orthorhombic W-Pt-Co compound WPt₂Co (space group #65) | HISS | net magnetization 0.6 μ_B/atom
Pb3GeO6 (space group R-3) | MACE-MPA-0 (machine-learned potential) | enthalpy of formation -1.3 eV per atom